{"formula": "NbSi2", "sg": "P6222", "case": "interstitial C next to a vacancy of Si", "xc": "r²SCAN + defect scattering theory", "remark": "not checked against measurements", "direction-averaged residual resistivity per atomic percent in the dilute limit [μΩ cm per at.%]": 44.4, "residual resistivity increase per at.% of defects along [100], dilute limit [μΩ cm per at.%]": 50.5, "out-of-plane (c-axis) residual resistivity per at.%, dilute limit [μΩ cm per at.%]": 32.3}
{"formula": "Pt₂Si", "sg": "I4/mmm", "case": "O interstitial adjacent to a vacant Si site, in a hole beside the vacant site", "xc": "RPBE + defect scattering theory", "remark": "not checked against measurements", "direction-averaged residual resistivity per atomic percent in the dilute limit [μΩ cm per at.%]": 24.7}
{"formula": "Al₃Lu", "sg": "Pm3̄m", "case": "N interstitial adjacent to a vacant Lu site", "xc": "RPBE + defect scattering theory", "remark": "not checked against measurements", "specific residual resistivity (dilute limit) [μΩ cm per at.%]": 21.1}
{"formula": "Al₃Y", "sg": "P6₃/mmc", "case": "C interstitial adjacent to a vacant Y site", "xc": "LAK + defect scattering theory", "remark": "not checked against measurements; probably only metastable against splitting into two defects; another form has nearly the same energy", "direction-averaged residual resistivity per atomic percent in the dilute limit [μΩ cm per at.%]": 49.6}
{"formula": "HfSi₂", "sg": "Cmcm", "case": "N interstitial adjacent to a vacant Hf site", "xc": "LAK + defect scattering theory", "remark": "not checked against measurements", "direction-averaged residual resistivity per atomic percent in the dilute limit [μΩ cm per at.%]": 77.5}
{"formula": "Ni₂Si", "sg": "Pnma", "case": "O interstitial adjacent to a vacant Ni site, vacant Ni 4c position whose closest neighbor is Si, 2.32 Å away", "xc": "r²SCAN + defect scattering theory", "remark": "not checked against measurements", "direction-averaged residual resistivity per atomic percent in the dilute limit [μΩ cm per at.%]": 27.1, "residual resistivity increase per at.% of defects along [100], dilute limit [μΩ cm per at.%]": 27.3, "b-axis residual resistivity per atomic percent in the dilute limit [μΩ cm per at.%]": 25.6, "out-of-plane (c-axis) residual resistivity per at.%, dilute limit [μΩ cm per at.%]": 28.3}
{"formula": "Al₃Nb", "sg": "I4/mmm", "case": "N interstitial adjacent to a vacant Al site, V_Al on the 2b site, D0₂₂ type", "xc": "RPBE + defect scattering theory", "remark": "not checked against measurements; only the initial slope, as a whole at.% may add far less; may not be converged with the cell's size", "direction-averaged residual resistivity per atomic percent in the dilute limit [μΩ cm per at.%]": 46.2}
{"formula": "Ru₂Si", "sg": "Pnma", "case": "C interstitial adjacent to a vacant Ru site, vacancy on the 4c Ru site whose nearest neighbor is Si at 2.44 Å, in a hole beside the vacant site", "xc": "LAK + defect scattering theory", "remark": "not checked against measurements; only metastable, as the same atoms are lower as a pair", "direction-averaged residual resistivity per atomic percent in the dilute limit [μΩ cm per at.%]": 63.7}